Calculated properties

compound, space group, case, theory, remark, result
"aqueous SiF2O(SiH2O)2 + H3PO4 ring-opening reaction (Si–O scission at SiF2-O, cluster model of strained SiO2)", -, "1 M etchant, 3 more waters treated explicitly, associative channel, distinct from the lowest-lying path found", LC-ωPBE-D3(BJ)/SMD//B3LYP-D4, this method missed its lab check, "free energy of activation ΔG_act (25 °C, max. rise from reactants or any prior minimum) 40.6 kJ/mol"
Mo, Im-3m, "slip by 1/2[1-11] on (110), under 3% compressive strain along the plane's normal, counting the work against that constant stress", r²SCAN, -, slip vector magnitude 2.729 Å
Al(C2H5)2Br on the Al/Sc-terminated (111) surface of Al3Sc, -, -, detailed balance with unit sticking on optB88-vdW//rev-vdW-DF2, "the same calculation in rev-vdW-DF2 missed its lab check on binding energies; some starts fell apart, so it may be short-lived", log10(kd/s⁻¹) for desorption at 200 °C -1.4; log10(kd/s⁻¹) for desorption at 300 °C 1.9; log10(kd/s⁻¹) for desorption at 400 °C 4.1
monoclinic hafnium oxide, -, "Os-for-Hf substitution, total magnetic moment 3 μB for q = +1 and 2 μB for q = 0", HISS, "the host also self-traps holes; such barriers missed their lab check, and real ones can be far lower", "classical hole capture barrier at charge 0 from the configuration coordinate diagram 1.41 eV; non-radiative hole-capture barrier by Marcus theory, starting from charge state 0 1.25 eV"
IrBr(CO)3(g) dissociating to IrBr(CO)2(g) and CO(g), -, -, CCSD(T)//ωB97X-D3(BJ), not checked against measurements, BDE at 0 K 1.45 eV
SiH4 on the GaN(0001) surface with three F atoms per four top-layer Ga, -, "coverage 0.95 per nm², reacted: split into SiH3 (on F) and H (on Ga), 1 Si-H bond opened", HSE06-D3//r²SCAN+rVV10, not checked against measurements; the slab has an unscreened polarization field; other products may be lower, E_ads for reactive adsorption from the gas phase (negative if exothermic) -1.48 eV
monoclinic zirconia, -, "C–C defect pair (C(O)–C(O)), q = +2, 3-fold coordinated O site, host O–Zr bond lengths 2.05–2.16 Å", r²SCAN, -, "average Bader charge of 3 O atoms 3.2 Å from the defect center -1.35 e; Q_Zr (Bader, single atom at r = 3.3 Å from the defect centre) 2.65 e; Q_O (Bader, single atom at r = 3.6 Å from the defect centre) -1.30 e; Q_O (Bader, single atom at r = 3.9 Å from the defect centre) -1.33 e; Q_O (Bader, single atom at r = 4.0 Å from the defect centre) -1.33 e"
Si adatom on Rh(111) precovered with 7.0 SiCl per nm², -, cell cross-section 1.01 nm^2, rev-vdW-DF2, -, q_ads (Bader) 0.74 e; work function shift upon adsorption -0.11 eV; highest harmonic wavenumber of the adsorbate 337 cm⁻¹
InGaZnO4, P2/m, "interstitial F, Ga and Zn ordered in rows, charge -1, Cs symmetry, local vibrational mode: the 3rd highest of 3, mostly of atoms other than the defect's F", HSE06 at r²SCAN's lattice, "its lab check passed, but had no case like this; may lie within the host's longitudinal optical band", mode frequency (harmonic) 733 cm⁻¹
amorphous In-Ga-Zn oxide (In:Ga:Zn = 5:1:6), -, "Zn atom (neighbours O at 1.90, 1.97, 2.00 and 2.17 Å; nearest metal Zn at 2.95 Å; 4.84 Å from the defect) at an O vacancy (charge +1; the missing O was bonded to 1 In, 1 Ga and 1 Zn; nearest metals Ga at 1.8 Å, Zn at 2.1 Å, In at 2.4 Å, Zn at 3.3 Å and Zn at 3.8 Å)", LAK on r²SCAN geometries, not checked against measurements; a learned potential made the glass; it may ionize in a larger cell; the isotropic part lacks core polarization; this form is never the stable one in HSE06, zinc-67 isotropic hyperfine constant 17.5 MHz; smallest-magnitude principal value of the ⁶⁷Zn hyperfine tensor 16.3 MHz; principal ⁶⁷Zn hyperfine coupling constant of intermediate magnitude 16.6 MHz; ⁶⁷Zn hyperfine principal value (largest in magnitude) 19.5 MHz
MgO, Fm-3m, "interstitial O, charge +1, spin 1/2, about C2h symmetry, nucleus: Mg with 6 O at 1.94 to 2.17 Å, 1.95 Å from the atom with the most spin, mean of 4 alike", HSE, -, ²⁵Mg quadrupolar coupling constant CQ -8.04 MHz; asymmetry parameter η 0.14; spin density integrated over the atom's Voronoi cell -0.002 electrons; spin-up minus spin-down s occupation in the atom's PAW sphere -0.001 electrons; integrated p spin density inside the atomic PAW sphere -0.001 electrons
"dehydrated amorphous SiO2 with strained, exposed Si sites and 1.4 free OH/nm²", -, "C atom (bonded to 2 H, N and C; one of 4 alike) of intact adsorbed Hf(NEtMe)4, coverage = 0.69/nm2", PBEsol ΔSCF on r²SCAN+rVV10 geometries, "not checked against measurements; one small patch, and a learned potential made the glass; the surface is metastable, as it has a lower form; at best metastable, as a reacted form is lower", "ΔBE(C 1s) vs. gas-phase TEMAHf (reference C bonded to 2 H, N and C) 0.14 eV"